First-principles data

A surface Cu atom (bonded to H and 9 Cu, and to Si of the adsorbate; 0.1 Å above the adsorbate-free surface's top heavy atom; one of 2 alike) beside intact adsorbed SiH3(NiPr2) on bare Cu(111) (coverage 1.14 per nm²) was studied in PBEsol ΔSCF on r2SCAN+rVV10 geometries (remark: its lab check passed, but had no case like this; at best metastable, as a reacted form is lower), where its core-level Cu 2p3/2 binding energy (from the Fermi level, calibrated to one measured line) equals 933.32 eV and its core-level Cu 2p3/2 binding-energy shift (relative to the substrate's own line) equals 0.51 eV.
Within HSE06 (relaxed in HSE06), H interstitial in amorphous In-Ga-Zn-O (In:Ga:Zn = 5:1:6) (sample #3 (162 atoms), Fermi level at the CBM, relative to ½H₂) (remark: a learned potential made the glass; the activation energy is too high, to judge by measurements) is found to have a lowest formation energy plus long-range migration barrier (charge +1) of -0.07 eV.
Within r2SCAN ΔSCF, amorphous-phase In₂O₃ (quenched sample no. 1, free of defects) (remark: such values missed their lab check; a learned potential made the glass) is found to have a change in the mean binding-energy difference O 1s less In 3d (relative to crystalline In2O3) of -0.14 eV.
Within LAK on r2SCAN geometries, the 24 Ga atoms in a-InGaZnO₄ (cooling rate 270 K/ps) (quenched sample no. 5, free of defects) (remark: such values missed their lab check; a learned potential made the glass) is found to have a mean size of the quadrupole coupling C_Q of ⁷¹Ga (over all) of 19.2 MHz, a mean size of the quadrupole coupling C_Q of ⁷¹Ga (over the 16 bonded to 4 O) of 18.5 MHz and a mean size of the quadrupole coupling C_Q of ⁷¹Ga (over the 8 bonded to 5 O) of 20.8 MHz.
missing O atom near the interface of amorphous SiO₂ with amorphous InGaZnO₄ (3.1 Å into the amorphous InGaZnO4 from interface 2, total charge +2, reaction: H in the O vacancy + H on a nearby anion → the vacancy + H2) was studied in r2SCAN (remark: one path at one site in one model; the H2 is bound to the site; the end is hardly a minimum; the reactants have a lower arrangement; not checked against measurements), where its reaction energy (final less initial state) equals 0.94 eV.
the gas-phase dissociative electron attachment e⁻ + AlH(NHMe) → AlH + NHMe⁻ was studied in CCSD(T)//ωB97X-D3(BJ) (remark: not checked against measurements), where its thermochemical threshold energy at 0 K equals 2.32 eV.
Within r2SCAN+rVV10, the band of the N-H stretch of hydrogen-bonded NH2 bonded to Ga (3 modes per cell) on GaN(0001) slab with its topmost Ga atoms present as 75% Ga–NH₂ and 25% Ga–NH₃ (cell area 1.0 nm²) (remark: the slab has an unscreened polarization field; rough for a hydrogen-bonded group) is found to have an anharmonic wavenumber (Morse estimate) of 3137 cm-1.
iridium cluster (3 atoms) on SiO₂ (α-cristobalite, (101) surface, 4.9 NH₂ per nm²) (lowest-energy non-flat-lying structure) was studied in r2SCAN+rVV10 (remark: may include a change of the surface itself; the surface is metastable, as it has a lower form), where its shortest Ir-Ir distance within the cluster equals 2.35 Å, its shortest distance to a surface N atom equals 2.16 Å, its net Bader charge on the cluster equals -0.22 e, its net Hirshfeld spin moment on the cluster equals 3.0 μB and its adhesion energy against the free cluster frozen in this shape (positive if bound) equals 3.34 eV.
Zn substituting for Al at the Σ5 (310)[001] symmetric tilt grain boundary in RuAl with the CsCl structure (one impurity atom per 0.84 nm²) was studied in PBEsol (remark: not checked against measurements), where its Rice-Wang change in the work of separation per solute atom (negative if embrittling) (solute left where the cleavage finds it) equals -0.09 eV.
the aqueous cleavage of the Sc-O bond of Sc(OH)2(H2O)-OSc(OH)2(H2O) (a cluster model of Sc2O3) by HF with H3O⁺ (3 further explicit waters, etchant at 1 mol/L, its parts already together, a path on which the metal first binds the new group) was studied in PBE0-D3(BJ)/SMD//B3LYP-D4 (remark: this method missed its lab check; includes the metal's uptake of water; the metal may hold too few waters; forms with a further bridge, which can be much lower, were left out), where its Gibbs energy of the reactant complex relative to the separated reactants (25 °C) equals -125.8 kJ/mol, its Gibbs energy of the first transition state relative to the separated reactants (Sc-F forms, 25 °C) equals -91.8 kJ/mol, its Gibbs energy of the intermediate relative to the separated reactants (with the bond whole and a new group other than water on the metal, 25 °C) equals -161.8 kJ/mol, its Gibbs energy of the second transition state relative to the separated reactants (Sc-O breaks, 25 °C) equals -112.2 kJ/mol and its Gibbs energy of the product complex relative to the separated reactants (25 °C) equals -127.6 kJ/mol.
the reaction N2* → 2 N* on Rh(111) precovered with 9.9 O per nm² (1.01 nm² cell) was studied in rev-vdW-DF2 (remark: this method missed its lab check on clean surfaces' barriers; the layer rearranges into a higher form than its reference, and a lower one may exist; the barrier may be too high, as the path starts above the reactants' lowest state; the search may have missed a lower arrangement of the layer), where its reverse activation barrier from the separately adsorbed products equals 1.35 eV.
The vacancy–hydrogen complex (V_O–Hᵢ) in rutile (titanium dioxide) (charge +1, C2v symmetry, local vibrational mode: the 2nd highest of 2) was studied in RPBE at r2SCAN's lattice (remark: the perfect host has unstable modes in r2SCAN; the H fills the vacancy), where its harmonic wavenumber (78-site cell, one k-point) equals 982 cm-1.
the gas-phase ion-pair formation e⁻ + W(NH3) → W⁻ + NH3⁺ + e⁻ was studied in r2SCAN-D4//ωB97X-D3(BJ) (remark: not checked against measurements), where its thermochemical threshold energy at 0 K equals 9.86 eV.
heavily yttrium-doped ZnO (P63mc, 2.78% of the zinc replaced, 1.2×10²¹ dopant atoms/cm³) (neutral dopants arranged periodically, fixed undoped r2SCAN cell, without spin-orbit interaction) was studied in LAK on r2SCAN geometries (remark: not checked against measurements), where its shift of the valence band edge on doping (aligned at the host's cores) equals -0.018 eV, its spectral weight kept by the valence band edge equals 90 %, its share of the valence band edge on Y equals 0.1 %, its shift of the conduction band edge on doping (aligned at the host's cores) equals 0.028 eV, its spectral weight kept by the conduction band edge equals 96 % and its share of the conduction band edge on Y equals 1.8 %.
fluorine incorporated in place of oxygen in an amorphous oxide of In, Ga and Zn in the atomic ratio 1:4:1 (site: O, original bonds: O–Ga 1.82 Å, O–Ga 1.83 Å, O–Zn 2.02 Å) was studied in HSE06 (relaxed in HSE06) (remark: a learned potential made the glass; not checked against measurements; one site in one model), where its reaction energy of filling the O vacancy (negative if favourable) (from ½F2, charge 0 when empty and +1 when filled, Fermi level at the conduction band minimum) equals -3.56 eV and its reaction energy of filling the O vacancy (negative if favourable) (from ½F2, charge +2 when empty and +1 when filled, Fermi level at the conduction band minimum) equals -5.19 eV.
Within ωB97X-D3(BJ), the transition state of the gas-phase ligand exchange MoF6 + SiH2I2 → MoF5I + SiH2FI (singlet path) is found to have a Mo-F distance (breaking bond) of 2.22 Å, a Mo-F Mayer bond order (breaking bond) of 0.32, a Si-I distance (breaking bond) of 2.68 Å, a Si-I Mayer bond order (breaking bond) of 0.63, a Mo-I distance (forming bond) of 2.79 Å and a Mo-I Mayer bond order (forming bond) of 0.94.
Within PBEsol on r2SCAN+rVV10 geometries, an unsupported (110) nanosheet comprising 7 cationic layers of t-HfO₂ (P42/nmc) (Miller indices referred to a 3.6 × 3.6 × 5.2 Å cell, clean surface, symmetry-constrained) (remark: not checked against measurements) is found to have an energy of the crystal that it was cut from relative to the bulk monoclinic (P21/c) phase of 134.8 meV per cation.
the aqueous cleavage of the Si-N bond of Si(NH2)2-NH in the ring Si(NH2)2NH(SiH2NH) (a cluster model of silicon nitride) by water (3 further explicit waters, in pure water, a second alternative to the lowest path found, associative path) was studied in DLPNO-CCSD(T)/CBS//B3LYP-D4 plus ωB97M-V/SMD solvation (remark: this method missed its lab check; ωB97M-V's Si-N barriers are far below those from measured etch rates), where its Gibbs energy barrier at 25 °C (largest rise from the reactants or any minimum reached first) equals 81.8 kJ/mol.
the gas-phase dissociation Nb(NMe2)2 → Nb(NMe2) + NMe2 was studied in r2SCAN-D4//ωB97X-D3(BJ) (remark: not checked against measurements), where its bond dissociation energy at 0 K equals 3.37 eV.
Nitrogen atoms inserted at random interstitial positions in molybdenum disilicide [#139] (c = 5.8/100 per lattice site) was studied in PBEsol, where its root-mean-square displacement of the atoms from their lattice sites equals 0.13 Å, its largest principal strain against the perfect crystal at equal volume (in any cell, uncertain by up to 2 points) equals 1.6 %, its mean number of Si neighbors of an interstitial equals 2.5 and its mean number of Mo neighbors of an interstitial equals 1.9.
The reaction SiMe3Cl → SiMe3* + Cl* (dissociative adsorption) on bare Si(100), with buckled dimers (p(2×2)) (1.18 nm² cell) was studied in r2SCAN+rVV10 (remark: this method missed its lab check on barriers), where its activation barrier (from the adsorbed state) equals 0.35 eV, its transition-state energy (relative to the separated reactants) equals -0.33 eV, its reverse barrier equals 1.92 eV and its overall barrier (largest rise from any state to a later one) equals 0.35 eV.
the gas-phase reaction AlCl₃ + HI → AlCl₂I + HCl was studied in transition-state theory with Eckart tunneling on CCSD(T)//ωB97X-D3(BJ) (remark: the same calculation in ωB97M-V missed its lab check on rates; its basis overbinds saddles with such heavy atoms, so the barrier is probably too low), where its log10 of the rate constant in cm³ molecule⁻¹ s⁻¹ (100 °C, high-pressure limit) equals -14.0, its log10 of the rate constant in cm³ molecule⁻¹ s⁻¹ (200 °C, high-pressure limit) equals -13.7, its log10 of the rate constant in cm³ molecule⁻¹ s⁻¹ (300 °C, high-pressure limit) equals -13.6 and its log10 of the rate constant in cm³ molecule⁻¹ s⁻¹ (400 °C, high-pressure limit) equals -13.4.
gaseous P2 (name: diphosphorus) was studied in ωB97M-V//ωB97X-D3(BJ), where its P 3p share of the orbital emptied by vertical ionization equals 96 % and its root-mean-square radius of the orbital emptied by vertical ionization equals 1.5 Å.
Within PBE0-D3(BJ) on r2SCAN+rVV10 geometries, the reaction Si-O + H2 → Si-H + H-O of one molecule with one Si-O bond in borophosphosilicate glass with three B and two P to 14 Si (modelled as Si28B6P4O75) (at one 1.61 Å bond picked for a low transition state, with the attacked Si bonded to 4 O, and the leaving O to 2 Si at an angle of 149° to the bond) (remark: the same calculation in r2SCAN+rVV10 missed its lab check on reaction energies; the glass is a bond-switching model) is found to have a reaction energy (from the free gas and the empty glass, negative if favourable) of 0.75 eV.
Within r2SCAN+SOC, W2NiB2 [Immm] (r2SCAN structure, axes a < b < c) is found to have a ballistic conductance per area (across the (001) plane) of 0.229 ×10¹⁵ S/m², a ballistic conductance per area (across the (100) plane) of 0.262 ×10¹⁵ S/m², a ballistic conductance per area (across the (010) plane) of 0.255 ×10¹⁵ S/m², a ballistic conductance per area (across the (110) plane) of 0.270 ×10¹⁵ S/m², a ballistic conductance per area (across the (101) plane) of 0.257 ×10¹⁵ S/m² and a ballistic conductance per area (across the (011) plane) of 0.250 ×10¹⁵ S/m².
An inhibitor layer of bis(dimethylamino)dimethylsilane (bound by SiMe2(NMe2)2 + 2 H* → SiC4H13N* + C2H7N) on amorphous WO₃ with an OH density of 4.1 nm⁻², as a model of native W oxide (1.46 nm² supercell) was studied in ωB97M-V//r2SCAN+rVV10 (remark: r2SCAN+rVV10 missed its lab check on layers' densities and losses; one patch of a glass that a learned potential made; the first product reacted further), where its reaction energy per added molecule (from 0 to 0.7 per nm²) equals -1.75 eV, its reaction energy per added molecule (from 0.7 to 1.4 per nm²) equals -1.50 eV and its reaction energy per added molecule (from 1.4 to 2 per nm²) equals -1.04 eV.
Within ωB97M-V//ωB97X-D3(BJ), gaseous P(OH)2 (name: dihydroxophosphorus) (remark: not checked against measurements) is found to have a vertical ionization energy of 7.48 eV and an adiabatic ionization energy of 7.00 eV.
Within RPBE//rev-vdW-DF2, C₆H₆* on Si-terminated C54-TiSi₂(111) precovered with 17.6 Si*/nm² (surface cell area 1.82 nm²) (remark: the same calculation in rev-vdW-DF2 missed its lab check on clean surfaces; the layer is metastable) is found to have an adsorption energy (negative if bound) of 0.22 eV.
Within PBE0-D3(BJ)//ωB97X-D3(BJ), gaseous Sb(OH)2 (name: dihydroxoantimony) (remark: not checked against measurements) is found to have a vertical ionization energy of 7.93 eV, an adiabatic ionization energy of 7.44 eV, a vertical electron affinity of 0.73 eV, an adiabatic electron affinity of 0.99 eV and an anion vertical detachment energy of 1.17 eV.
The reaction GeH4 → GeH3* + H* (dissociative adsorption) on clean Ir(111) (1.02 nm² surface cell) was studied in r2SCAN+rVV10 (remark: other bonds change too), where its zero-point correction to the reaction energy (from the separated reactants to the product) equals -0.07 eV.
Within transition-state theory on optB88-vdW//r2SCAN+rVV10, the reaction Ru(tmm)(CO)3 → Ru(tmm)(CO)2* + CO* (Ru(tmm)(CO)3 = tricarbonyl(trimethylenemethane)ruthenium) at a full inhibitor layer of CF3COOH (bound by CF3COOH → C2O2F3* + ½ H2; 6.3 per nm²) on bare Ru(0001) (1.57 nm² cell, gas at 10 Pa) (remark: not checked against measurements; a structure isn't fully relaxed; a surface atom is drawn up, over an unknown barrier; from a constrained structure, not a true saddle; its electronic state is in doubt; other bonds change too; the inhibitors move aside, over an unknown barrier; the top may be a constrained point on the way into the layer; with estimated vibrations) is found to have a log10 of the rate constant of the reaction from the adsorbed state in s⁻¹ (250 °C) of -42.5.
The reaction Mo(cht)(CO)3 → Mo(cht)(CO)2* + CO (Mo(cht)(CO)3 = tricarbonyl(cycloheptatriene)molybdenum) on amorphous Al2O3 with 7.2 OH per nm² (1.11 nm² cell, gas at 10 Pa) was studied in transition-state theory on HSE06-D3(BJ)//r2SCAN+rVV10 (remark: r2SCAN+rVV10 missed its lab check on sticking probabilities; one patch of a glass that a learned potential made; the slab has a lower form), where its log10 of the net rate per site in s⁻¹, ignoring competing reactions (150 °C) equals -6.3, its log10 of the net rate per site in s⁻¹, ignoring competing reactions (250 °C) equals -5.5, its log10 of the net rate per site in s⁻¹, ignoring competing reactions (350 °C) equals -4.9 and its log10 of the net rate per site in s⁻¹, ignoring competing reactions (450 °C) equals -4.5.